First-principles data

1. CdCu2SiS4 in #121: DFT (r2SCAN) absorption edge at α = 10 μm⁻¹ 2.825 eV, reflectance (589 nm) 23.81 %, real refractive index (589 nm) 2.900, imaginary refractive index (589 nm) 0.121, real refractive index (193 nm) 2.250, imaginary refractive index (193 nm) 1.465
2. Ag6Si2O7 (silver pyrosilicate) in #13, [010] axis strained uniaxially by +3%: r2SCAN0 absorption edge at α = 10 μm⁻¹ 3.719 eV, reflectance (589 nm) 12.48 %, real refractive index (589 nm) 2.093, imaginary refractive index (589 nm) 0.000, real refractive index (193 nm) 2.112, imaginary refractive index (193 nm) 0.689
3. Ba2Sc2O5 in P21/c: DFT (r2SCAN) absorption edge at α = 10 μm⁻¹ 5.343 eV, reflectance (589 nm) 8.709 %, real refractive index (589 nm) 1.837, imaginary refractive index (589 nm) 0.000, real refractive index (193 nm) 2.426, imaginary refractive index (193 nm) 0.854
4. TiZrHf4N4O6 in #8, pressurized to 2 GPa: DFT (PBEsol) absorption edge at α = 10 μm⁻¹ 2.622 eV, reflectance (589 nm) 22.34 %, real refractive index (589 nm) 2.792, imaginary refractive index (589 nm) 0.000, real refractive index (193 nm) 2.348, imaginary refractive index (193 nm) 1.395
5. MgBa2SeO6 in #225: DFT (r2SCAN) absorption edge at α = 10 μm⁻¹ 6.288 eV, reflectance (589 nm) 13.51 %, real refractive index (589 nm) 2.153, imaginary refractive index (589 nm) 0.127, real refractive index (193 nm) 2.551, imaginary refractive index (193 nm) 0.283
6. LiAgAl2Sn2Se8 in Imm2: DFT (PBEsol) absorption edge at α = 10 μm⁻¹ 2.110 eV, reflectance (589 nm) 29.58 %, real refractive index (589 nm) 3.313, imaginary refractive index (589 nm) 0.467, real refractive index (193 nm) 1.615, imaginary refractive index (193 nm) 2.126
7. Mg2PbZnTe4 in Pm, +1.5% uniaxial strain along [100], other dimensions held: GW (G₀W₀@PBEsol) absorption edge at α = 10 μm⁻¹ 2.549 eV, reflectance (589 nm) 26.80 %, real refractive index (589 nm) 3.147, imaginary refractive index (589 nm) 0.008, real refractive index (193 nm) 1.704, imaginary refractive index (193 nm) 2.139
8. InKC2O6 in #148: DFT (r2SCAN) absorption edge at α = 10 μm⁻¹ 5.261 eV, reflectance (589 nm) 6.254 %, real refractive index (589 nm) 1.667, imaginary refractive index (589 nm) 0.000, real refractive index (193 nm) 1.843, imaginary refractive index (193 nm) 0.330
9. ZnCdTe2 in #115: DFT (r2SCAN) absorption edge at α = 10 μm⁻¹ 2.593 eV, reflectance (589 nm) 27.36 %, real refractive index (589 nm) 3.179, imaginary refractive index (589 nm) 0.205, real refractive index (193 nm) 1.540, imaginary refractive index (193 nm) 2.396
10. HfS2O6 in P-3m1: r2SCAN+D3(BJ) absorption edge at α = 10 μm⁻¹ 5.451 eV, reflectance (589 nm) 9.077 %, real refractive index (589 nm) 1.862, imaginary refractive index (589 nm) 0.000, real refractive index (193 nm) 2.117, imaginary refractive index (193 nm) 0.697
11. Ir8Te5S7 in #1: LAK absorption edge at α = 10 μm⁻¹ 1.229 eV, reflectance (589 nm) 49.03 %, real refractive index (589 nm) 4.457, imaginary refractive index (589 nm) 2.280, real refractive index (193 nm) 1.802, imaginary refractive index (193 nm) 2.083
12. Ga2Ca2O5 in #46, under uniaxial strain of +2.4% in the [010] direction, other dimensions fixed: DFT (PBEsol) absorption edge at α = 10 μm⁻¹ 4.181 eV, reflectance (589 nm) 12.58 %, real refractive index (589 nm) 2.099, imaginary refractive index (589 nm) 0.000, real refractive index (193 nm) 2.389, imaginary refractive index (193 nm) 0.821